compound  space group  case  method  remark  highest zone-center phonon frequency [cm-1]
HfSn2GeO8  Cmmm  -  DFT (PBEsol)  without LO-TO splitting  773
PdCu2  C2/m  -1.2% uniaxial strain along [100]  r2SCAN meta-GGA  without LO-TO splitting  245
Tl2MoO2S2  C2/c  -  HSE06 hybrid DFT  without LO-TO splitting  903
InGaAl2N4  Cm  -  PET-OMAD-S (machine-learned potential)  without LO-TO splitting  702
ordered CsLi2P0.5Sb0.5  Pmm2  -  PET-MAD-S 1.6 (machine-learned potential)  without LO-TO splitting  455
AgCuZnSnSe4  I-4  -  r2SCAN meta-GGA  without LO-TO splitting  216
In7P2As3Sb2  R3m  -  DFT (PBEsol)  without LO-TO splitting  304
HfZr2O6  Cm  -  DFT (PBEsol)  without LO-TO splitting  760
AgCu2Bi  Pmmn  -  DFT (PBEsol)  without LO-TO splitting  207
ZrW2S5Se  Cm  at 6 GPa  r2SCAN+rVV10  without LO-TO splitting  443
Sn3GeSi6  R3m  +1.12% shear strain between [0001] and [11-20]  PET-MAD-S 1.6+D3(BJ) (machine-learned potential)  without LO-TO splitting  469
Hf3ZrO8  P-4m2  -2.25% biaxial strain in the (100) plane  r2SCAN meta-GGA  without LO-TO splitting  693
RbAgH2Br4  I222  -  MACE-MPA-0 (machine-learned potential)  without LO-TO splitting  723
La2GaAl2Ge  P-6m2  +1% biaxial strain in the (0001) plane, other dimensions held  DFT (PBEsol)  without LO-TO splitting  332
YRh2NiB  P4/mmm  -1% uniaxial strain along [100]  PET-MAD-S 1.6 (machine-learned potential)  without LO-TO splitting  522
Pt3SSe2Te3  P3m1  +1% uniaxial strain along [1-100]  rVV10  without LO-TO splitting  254
orthorhombic PtSi  Pnma  +2% uniaxial strain along [001]  r2SCAN meta-GGA  without LO-TO splitting  405
MnCuZn6  P4/mmm  +1% biaxial strain in the (001) plane  HSE06 hybrid DFT  without LO-TO splitting  205
ZrHf2W  P4/mmm  -  DFT (PBEsol)  without LO-TO splitting  155
VTi3Si2Ge2  Pmmm  -  MACE-MPA-0 (machine-learned potential)  without LO-TO splitting  347
ScBr2Cl  P1  -  r2SCAN+D3(BJ)  without LO-TO splitting  330
1T-SnSe2  -  +1.12% shear strain between [11-20] and [0001]  HSE06+D3  without LO-TO splitting  259
ScCuPb  F-43m  -  DFT-LDA  without LO-TO splitting  221
FeNi2Ag  R-3m  -  HSE06 hybrid DFT  without LO-TO splitting  261